Computed values

* LuCsO₂ in #194: B3PW91 calculated smallest direct gap 4.732 eV
* HgAgPO₄ in #7: vdW-DF3-opt2 calculated smallest direct gap 1.253 eV
* Cu₂SrTe₂ in #139: HSE12s+SOC calculated smallest direct gap 1.306 eV, hole mass (harmonic mean over directions) 0.244 m_e
* NaK₂H₂F in #8, (001) in-plane biaxial strain of +2.4%: evGW0@r2SCAN calculated smallest direct gap 6.643 eV
* hydrogen in #139, under an applied pressure of 2 GPa: HSE06+D3 calculated smallest direct gap 10.44 eV; vs experimental value: H2 (solid, P63/mmc): optical gap = 10.9 eV (electronic excitation threshold at zero pressure)
* TiAg₄Te₄ in #121, (110) in-plane biaxial strain of -4.5%: GGA-PBEsol calculated smallest direct gap 1.176 eV
* diindium pentatelluride in #87: MGGAC calculated smallest direct gap 1.866 eV
* Mg2STe in P3m1: B3LYP calculated smallest direct gap 2.818 eV
* PbNa₂GeBr₆ in #146, under an applied pressure of 3 GPa: TASK calculated smallest direct gap 3.186 eV
* GaZnScO₄ in #74: GGA-PBEsol calculated smallest direct gap 2.741 eV
* BiZnCsBr₆ in #149, keeping the CsCdBiBr₆ lattice: DFT-LDA (remark: doubtful: it relaxed to a cell whose proportions differ from the given one's by over 8%) calculated smallest direct gap 3.205 eV
* In₂BaTeSe₃ in #5: HSE calculated smallest direct gap 2.709 eV
* Bi₂CsF₇ in #65, [001] axis strained uniaxially by -0.75%: WC calculated smallest direct gap 3.634 eV
* AlB₃P₄ in #8: M06-SX calculated smallest direct gap 1.550 eV
* HfK₂Cl₂I₄ in #12, [001] axis strained uniaxially by -2.4%: GGA-PBEsol calculated smallest direct gap 2.000 eV
* Cu2CdSnTe4 in I-42m, -1.6% uniaxial strain along [001]: revPBE0 calculated smallest direct gap 1.361 eV, energy relative to the unstrained cell 0.884 meV/atom, uniaxial stress, positive in tension -0.559 GPa
* BaCdOTe in P63mc: mBJ calculated smallest direct gap 2.812 eV
* ordered CdSe₀.₅Te₀.₅ in #115, -2.25% [001] uniaxial strain, lateral dimensions fixed: GGA-PBEsol calculated smallest direct gap 0.439 eV
* AlRhI₆ in #5: DD-RSH-CAM calculated smallest direct gap 2.949 eV
* CdCuAgSiSe₄ in #82, [110] axis strained uniaxially by +2.4%: DD-r2SCANH calculated smallest direct gap 1.342 eV
* TiHfN₂S in #107, (001) in-plane biaxial strain of -1%: HSE calculated smallest direct gap 1.753 eV
* RbTlO2 in R-3m: HSE06@PBE calculated smallest direct gap 2.180 eV
* AlYF₆ in #225, biaxially strained by +3% in the (001) plane, cell otherwise fixed: r²SCAN calculated smallest direct gap 7.860 eV
* AlYLa₂O₆ in #148: HSE calculated smallest direct gap 6.287 eV